Simulation summary

Formula  System  Method  Remark  Result
reaction Rh(CH2CHCHCH2)(Cp)* + O* → Rh(CH2CHCCH2)(Cp)* + OH* on Rh(211)  -  r2SCAN+rVV10//rev-vdW-DF2  this method puts whole depositions too far uphill; the slab's lower magnetic state isn't used  reaction energy (each species adsorbed separately) -0.97 eV
reaction Mo(Cp)* + O* → Mo* + cyclo[CH(O)CHCHCHCH]* on Mo(111)  -  rev-vdW-DF2  this method puts whole depositions too far uphill  reaction energy (each species adsorbed separately) 1.90 eV
bare Cu(100)  reaction H2 → H* + H*, 1.01 nm² cell  rev-vdW-DF2//r2SCAN+rVV10  not checked against measurements  reaction energy (from the separated reactants to the adsorbed products) -0.31 eV
the reaction Ta(CH3O)2(NH)* + H* → Ta(CH3O)(NH)* + CH3OH* on N-terminated ε-TaN(10-11)  -  r2SCAN+rVV10//rev-vdW-DF2  this method puts whole depositions too far uphill  reaction energy (each species adsorbed separately) 2.06 eV
the reaction CH2NH2* → CH2NH* + H* on Ru(10-11)  -  rev-vdW-DF2  not checked against measurements  reaction energy (each species adsorbed separately) -0.59 eV
amorphous SiO2  reaction Si-O + HCl → Si-Cl + H-O of one molecule with one Si-O bond, mean over 3 typical bonds  r2SCAN on r2SCAN+rVV10 geometries  the same calculation in r2SCAN+rVV10 missed its lab check on reaction energies; a learned potential made the glass; at some sites the attacked bond doesn't fully break  reaction energy (from the free gas and the empty glass, negative if favourable) 1.41 eV
surface dissociation step CoCl$_2$* + * → CoCl* + Cl* on Co/Si-terminated CoSi$_2$(110)  -  rev-vdW-DF2  this method puts whole depositions too far uphill  reaction energy (each species adsorbed separately) -0.86 eV
bond scission of adsorbed C$_2$H$_6$ that gives C$_2$H$_5$* and H* on nickel (111)  -  r2SCAN+rVV10//rev-vdW-DF2  not checked against measurements  reaction energy (each species adsorbed separately) -0.05 eV
the reaction COH* → OH* + C* on Ni/Si-terminated NiSi(111)  -  RPBE//rev-vdW-DF2  not checked against measurements; the surface itself rearranges  reaction energy (each species adsorbed separately) -1.43 eV
reaction Rh(acac)3* + H* → Rh(acac)2* + Hacac* on Al/Rh-terminated RhAl(110)  Hacac: acetylacetone (enol), acac: acetylacetonate  r2SCAN+rVV10//rev-vdW-DF2  this method puts whole depositions too far uphill  reaction energy (each species adsorbed separately) -2.02 eV
bond scission in CH$_2$NH* yielding CHNH* + H* on hexagonal MoSi$_2$(10$\bar{1}$1) terminated by Si atoms  -  optB88-vdW//rev-vdW-DF2  not checked against measurements  reaction energy (each species adsorbed separately) -0.06 eV
non-crystalline TiO$_2$ with 4.1 surface OH groups per square nanometer  reaction O-H* + MoO2Cl2 → O-MoO2Cl* + HCl, supercell area of 1.46 nm²  HSE06-D3(BJ)//r2SCAN+rVV10  not checked against measurements; one patch of a glass that a learned potential made  reaction energy (from the separated reactants to the adsorbed products) -1.30 eV; reaction energy (from the separated reactants to the separated products) -0.85 eV; desorption energy of the gaseous product 0.45 eV
otherwise pristine Si(001)-2×1 surface except for one Ga atom located just underneath the site  reaction H* + H* → H2(g) (recombinative desorption) at the two atoms of one dimer (Si-H and Si-H), surface supercell of 2.36 nm²  RPBE//r2SCAN+rVV10  not checked against measurements  reaction energy (to the separated products) 1.63 eV; reaction energy (to the adsorbed products, before desorption) 1.65 eV; desorption energy of the gaseous product -0.02 eV
reaction Mo(NH2)Cp2* → Mo(NH2)(Cp)* + (Cp)* on Mo/N-terminated β-Mo2N(001)  -  optB88-vdW//rev-vdW-DF2  this method puts whole depositions too far uphill  reaction energy (each species adsorbed separately) -0.65 eV
non-crystalline Al$_2$O$_3$ with 7.2 surface OH groups per square nanometer  reaction [C2H5O]* + MoOCl4 → Cl* + [C2H5O]MoOCl3 at a full inhibitor layer of ethanol (bound by EtOH + OH* → C2H5O* + H2O; 5.4 per nm²), supercell area of 1.11 nm²  optB88-vdW//r2SCAN+rVV10  not checked against measurements; one patch of a glass that a learned potential made; the slab has a lower form  reaction energy (from the separated reactants to the adsorbed products) -0.85 eV; reaction energy (from the separated reactants to the separated products) -0.47 eV
clean (100)-oriented TiN surface  reaction [C4H4N]* + Ru(EtCp)2 → EtCp* + [C4H4N]Ru(EtCp)* (Ru(EtCp)2 = bis(ethylcyclopentadienyl)ruthenium) at a full inhibitor layer of pyrrole (bound by pyrrole → C4H4N* + ½ H2; 3.9 per nm²), supercell area of 1.78 nm²  optB88-vdW//r2SCAN+rVV10  not checked against measurements  reaction energy (from the separated reactants to the adsorbed products) 1.29 eV
low-k organosilicate glass (SiCOH) with a 2:3 CH3:Si ratio (Si$_{27}$C$_{18}$O$_{45}$H$_{54}$ supercell)  reaction Si-O + CH3OH → Si-OCH3 + H-O of one molecule with one Si-O bond, single typical site: bond length 1.62 Å, Si under attack with 4 O neighbors, departing O with 2 Si neighbors and a bond angle of 145°  r2SCAN on r2SCAN+rVV10 geometries  the same calculation in r2SCAN+rVV10 missed its lab check on reaction energies; the glass is a bond-switching model  reaction energy (from the free gas and the empty glass, negative if favourable) 0.38 eV
bare W(110)  reaction APTES → C9H22NO3Si* + H* (by C-H scission; APTES = (3-aminopropyl)triethoxysilane), 1.13 nm² cell  optB88-vdW//r2SCAN+rVV10  not checked against measurements  reaction energy (from the separated reactants to the adsorbed products, with the surface annealed) -3.04 eV
bare C54-phase TiSi$_2$(001)  reaction Ru(tmm)(CO)3 → Ru(tmm)(CO)2* + CO* (Ru(tmm)(CO)3 = tricarbonyl(trimethylenemethane)ruthenium) at a full inhibitor layer of trimethoxy(propyl)silane (bound by Si(nPr)(OMe)3 → SiC5H13O2* + CH3O*; 1.3 per nm²), supercell area of 1.57 nm²  r2SCAN+rVV10  not checked against measurements; the inhibitors move aside, over an unknown barrier; the slab has a lower form  reaction energy (from the separated reactants to the adsorbed products) -1.36 eV
pristine amorphous HfO$_2$  reaction [C2H6N]* + HfCl4 → Cl* + [C2H6N]HfCl3* at a full inhibitor layer of (dimethylamino)trimethylsilane (bound by SiMe3(NMe2) → SiC3H9* + C2H6N*; 0.8 per nm²), supercell area of 1.19 nm²  optB88-vdW//r2SCAN+rVV10  not checked against measurements; in the adsorbed product the ligand only bridges to the surface; one patch of a glass that a learned potential made; other bonds change too  reaction energy (from the separated reactants to the adsorbed products) -3.39 eV
surface dissociation step SiF$_3$I* + * → SiF$_3$* + I* on Co/Si-terminated CoSi(100)  -  RPBE//rev-vdW-DF2  not checked against measurements  reaction energy (each species adsorbed separately) -1.18 eV
reaction Ir(Cp)* → Ir* + (Cp)* on Ir(211)  -  RPBE//rev-vdW-DF2  this method puts whole depositions too far uphill  reaction energy (each species adsorbed separately) 0.07 eV
H$_2$O_ads → OH_ads + H_ads on aluminum-terminated Al$_3$Ta(110)  -  r2SCAN+rVV10//rev-vdW-DF2  not checked against measurements  reaction energy (each species adsorbed separately) -0.84 eV
Nb(110) + 3.3 Br nm⁻² (terrace)  etch step *NbBr3 + *Br → NbBr4(g) (the Nb is an adatom, and takes Br from the terrace), cell area 1.23 nm²  RPBE//r2SCAN+rVV10  not checked against measurements; other bonds change too; the open-shell product is less sure  reaction energy (to the separated products) 3.30 eV; desorption energy of the gaseous product 3.00 eV; desorption energy of the gaseous product (from its lowest adsorbed form found) 3.22 eV
non-crystalline SrTiO$_3$  reaction Sr-O + H2O → Sr-OH + H-O of one molecule with one Sr-O bond, mean of representative bonds, n = 3  PBE0-D3(BJ) on r2SCAN+rVV10 geometries  the same calculation in r2SCAN+rVV10 missed its lab check on reaction energies; a learned potential made the glass; the search is unsure in glasses with a metal; at some sites the attacked bond doesn't fully break  reaction energy (from the free gas and the empty glass, negative if favourable) -0.09 eV
amorphous Si$_{40}$O$_{40}$N$_{18}$C$_{10}$H$_{14}$ cell representing SiOCN with 11 at.% H  reaction Si-N + H2 → Si-H + H-N of one molecule with one Si-N bond, mean of representative bonds, n = 3  PBE0-D3(BJ) on r2SCAN+rVV10 geometries  the same calculation in r2SCAN+rVV10 missed its lab check on reaction energies; the glass is a bond-switching model; at some sites the attacked bond doesn't fully break  reaction energy (from the free gas and the empty glass, negative if favourable) 1.59 eV
otherwise H-covered Si(001) with a (2×1) reconstruction  reaction GeH2(g) → GeH2* (addition to dangling bonds; the Ge atom bridges the two sites) at the two atoms of one dimer (bare Si and bare Si), surface supercell of 2.36 nm²  rev-vdW-DF2//r2SCAN+rVV10  not checked against measurements  reaction energy (from the separated reactants to the product) -2.78 eV
amorphous InGaZnO4  reaction Ga-O + H2 → Ga-H + H-O of one molecule with one Ga-O bond, at one 1.89 Å bond picked for a low transition state, with the attacked Ga bonded to 5 O, and the leaving O to 2 Ga and 1 Zn at angles of 96° and 149° to the bond  r2SCAN+rVV10  this method missed its lab check on reaction energies; a learned potential made the glass; other bonds change too; the search is unsure in glasses with a metal; reducing the cations instead may be far more favourable; the attacked bond doesn't fully break  reaction energy (from the free gas and the empty glass, negative if favourable) -0.05 eV
reaction of adsorbed TiI4 with adsorbed AlH3 to give adsorbed AlH3I and adsorbed TiI3 on Al-terminated γ-TiAl(110)  -  optB88-vdW//rev-vdW-DF2  this method puts whole depositions too far uphill; an adsorbed state has a lower form, perhaps behind a barrier; a bond is so stretched that an adsorbate may be little more than its pieces  reaction energy (each species adsorbed separately) -1.83 eV
Cl loss from SiCl$_2$* to give SiCl* and Cl* on the Si-terminated (210) facet of TiSi (axis convention b < c < a)  -  r2SCAN+rVV10//rev-vdW-DF2  not checked against measurements  reaction energy (each species adsorbed separately) 0.02 eV
otherwise H-saturated Si(001)(2×1) containing rebonded SB steps  reaction Ge2H6(g) → GeH3* + GeH3* (dissociative adsorption; GeH3 goes to the Ge atom and GeH3 to the Si atom) at two neighbouring rebonded atoms at a step's foot (bare Si and bare Ge), surface supercell of 4.73 nm²  rev-vdW-DF2//r2SCAN+rVV10  not checked against measurements; other bonds change too; the product isn't quite the equation's  reaction energy (from the separated reactants to the product) -1.28 eV
decomposition of adsorbed CH$_3$NH$_2$ to adsorbed CH$_3$ and adsorbed NH$_2$ on Hf/N-terminated HfN(100)  -  r2SCAN+rVV10//rev-vdW-DF2  not checked against measurements; the program warned about an electronic state  reaction energy (each species adsorbed separately) -1.37 eV